We ran r2SCAN on Ge replacing As (Ge_As) in monoclinic Sc3As2Se [No. 12] (sublattice concentration 1/10) and found that its substitutional energy is 1.28 eV.
We ran PBEsol on rhombohedral Y3Au2Al7 [No. 166] and found that its heat of formation is -0.62 eV per atom.
When a neutral vacant P site (Va_P) in tetragonal Ba4PBiO [No. 107] (supercell of 35 atoms) is calculated with r2SCAN (remark: doubtful), the net magnetic moment of the simulation cell (spin only) is 0.250 μB and the largest local magnetic moment (spin contribution) is 0.032 μB.
We ran PET-MAD-S 1.6 (machine-learned potential) on a neutral Au antisite on the Cd site (Au_Cd) in monoclinic CsAuCdSe2 [No. 12] (30-atom simulation cell, with respect to the elemental phases) and found that its E_f is 2.06 eV.
We ran HSE12 on the (001) surface of Fe2GeO5 [Cmcm] (14.2 Å film) and found that its largest local magnetic moment (spin contribution) is 4.169 μB.
We ran r2SCAN+D3(BJ) on tetragonal YGeS(100) [No. 129] (11.2 Å slab) and found that its work function is 4.29 eV.
We ran PBEsol+D3 on rhombohedral Ca2LuSbO6(11-20) [No. 148] (5.7 Å slab) (remark: doubtful: it includes the strain energy of another functional's geometry) and found that its surface energy per unit area is 1.47 J m-2.
When the (110) surface of Hf5Co4Zn [P4/mmm] (4.4 Å film) is calculated with PBEsol, the magnetization M is 0.00 μ_B/atom.